## Ba1 Ga2 Hg1 Pt1 (I-4m2)
DFT-PBEsol results
formation energy: -0.51 eV atom⁻¹

## ordered Sr0.5Ca0.5Co2As2 (I422)
PET-OMat-S (machine-learned potential) results
remark: doubtful: it relaxed to a cell whose proportions differ from the given one's by over 8%
formation energy: -0.31 eV atom⁻¹

## Cs2 Mg1 P2 Sn1 (P-4m2)
PET-OMat-S (machine-learned potential) results
formation energy: -0.37 eV atom⁻¹

## Zr3B2 (P4/mbm)
DFT (LDA) results
remark: doubtful: it includes the strain energy of another functional's geometry
formation energy: -0.49 eV atom⁻¹

## namansilite (NaMnSi2O6), FM
DFT-PBEsol results
formation energy: -2.46 eV atom⁻¹

## Cu2 La1 Ni1 (R3m)
DFT (r2SCAN) results
formation energy: -0.20 eV atom⁻¹

## Hg3Zn3Se5Te (P3m1)
DFT (LDA) results
formation energy: -0.32 eV atom⁻¹

## ordered CaCd0.5Zn0.5Se2 (I-42m)
PET-OMat-S (machine-learned potential) results
formation energy: -1.18 eV atom⁻¹

## Ag3 Hf5 (P4/mmm)
PET-OMat-S (machine-learned potential) results
formation energy: -0.08 eV atom⁻¹

## YIn2Ga2Sb5 (Immm)
DFT (r2SCAN) results
formation energy: -0.17 eV atom⁻¹

## Ag3 Bi2 Pr1 (P-3m1)
MACE-MPA-0 (machine-learned potential) results
formation energy: -0.24 eV atom⁻¹

## B2 Ge1 Mg1 O6 (R-3)
DFT (LDA) results
remark: doubtful: it includes the strain energy of another functional's geometry
formation energy: -2.64 eV atom⁻¹

## Ru4NiRh3Co6 (Pm)
hybrid DFT (HSE06) results
remark: doubtful: it includes the strain energy of another functional's geometry
formation energy: -0.01 eV atom⁻¹

## MoRu6Co (Cmm2)
MACE-MPA-0 (machine-learned potential) results
formation energy: 0.02 eV atom⁻¹

## Cd3Zn5S6Te2 (P3m1)
r2SCAN+D3(BJ)-ATM results
remark: doubtful: it includes the strain energy of another functional's geometry
formation energy: -0.79 eV atom⁻¹

## Co1 Mo3 Rh4 (Cmm2)
vdW-DF-cx results
remark: doubtful: it includes the strain energy of another functional's geometry
formation energy: -0.05 eV atom⁻¹